First-principles data

r2SCAN run on IrRhBaGe2 (I-4m2) finished: Vzz(Ge) = 3.39 ×10²¹ V/m², germanium electric field gradient (EFG) asymmetry parameter = 0.64, absolute value of the nuclear quadrupole coupling constant of germanium = 16.1 MHz, Ge NQR frequency ν_NQR (highest line) = 2.59 MHz
r2SCAN run on Mg24Er5 (I-43m) finished: Er 5d PDOS per atom integrated over occupied states = 2.7, EF-referenced center of mass of the occupied Er 5d partial DOS = -1.28 eV
r2SCAN run on Hf4YS8 (R-3m) finished: PDOS(EF) of yttrium 4d orbitals per eV per atom of Y = 0.37, PDOS(EF) of hafnium 5d orbitals per eV per atom of Hf = 0.61, PDOS(EF) of sulfur 3p orbitals per eV per atom of S = 0.081
r2SCAN+U run on FeCu2OCl2 (Cmc21) finished: energy above the convex hull = 140 meV atom⁻¹, crystallographic density Dx = 4.42 g/cm^3
r2SCAN run on CuBaGe (Pnma) finished: real part of the dielectric constant at a wavelength of 633 nm = 2.3, absorptive part ε2 of the complex permittivity for 633 nm light = 14
r2SCAN run on Y4ZnIn (P4/mmm) finished: d ln M/d ln V = -0.10, B = 52.6 GPa
r2SCAN run on NiScAs (F-43m) finished: bulk elastic modulus = 127 GPa
r2SCAN+rVV10 run on La6GeSi2Br3 (C2/m) finished: ε2^inter(0.5 eV) = 3.4, ε2^inter(0.75 eV) = 6.5, ε2^inter(1 eV) = 4.8, ε2^inter(1.25 eV) = 5.1, ε2^inter(1.5 eV) = 6.2, ε2^inter(2 eV) = 6.7
r2SCAN+rVV10 run on C4N4Te (P212121) finished: electron effective mass mn* (density of states) = 3.8 m_e, NC (300 K) = 1.9e+20 per cm³, energy distance from the lowest conduction band to the next = 0.00 eV, effective hole mass = 3.0 m_e, hole DOS effective mass = 4.2 m_e, VB effective density of states at 300 K = 2.2e+20 per cm³
HSE06 run on CoHgKCl5 (C2/c) finished: calculated direct gap Eg^dir = 3.38 eV, bandgap calculated with spin–orbit coupling (SOC) = 3.13 eV
r2SCAN run on NiVAs (Pnma) finished: Ni–As nearest-neighbor distance = 2.32 Å, V–As nearest-neighbor distance = 2.54 Å
r2SCAN+rVV10 run on NaSr2SbO (P4/mmm) finished: formation energy per atom = -1.82 eV per atom